cubic ScNi$_2$Al in Fm$\bar{3}$m; PBEsol, quasi-harmonic to first order; DFT-PBEsol average linear TEC in the range 300–1000 K 13.5 ppm/K; orientationally averaged linear TEC α at T = 300 K (GGA-PBEsol) 12.6 ppm/K; Grüneisen γ (PBEsol, 300 K) 1.85
NaCl-type PaAs; PBEsol, quasi-harmonic to first order; DFT-PBEsol average linear TEC in the range 300–1000 K 7.0 ppm/K; orientationally averaged linear TEC α at T = 300 K (GGA-PBEsol) 6.2 ppm/K; Grüneisen γ (PBEsol, 300 K) 1.32; PBEsol thermal pressure coefficient at 300 K 2.31 MPa/K
rock salt SnSb in Fm$\bar{3}$m; PBEsol, quasi-harmonic to first order; DFT-PBEsol average linear TEC in the range 300–1000 K 17.0 ppm/K; orientationally averaged linear TEC α at T = 300 K (GGA-PBEsol) 16.6 ppm/K; Grüneisen γ (PBEsol, 300 K) 1.98; PBEsol thermal pressure coefficient at 300 K 2.89 MPa/K [experiment: SnSb (phase not stated): linear thermal expansion coefficient 15.8 10⁻⁶/K (298 K)]
CeCoSi2 in Cmcm; PBEsol, quasi-harmonic to first order; DFT-PBEsol average linear TEC in the range 300–1000 K 10.5 ppm/K; orientationally averaged linear TEC α at T = 300 K (GGA-PBEsol) 9.3 ppm/K; Grüneisen γ (PBEsol, 300 K) 1.57; PBEsol thermal pressure coefficient at 300 K 3.67 MPa/K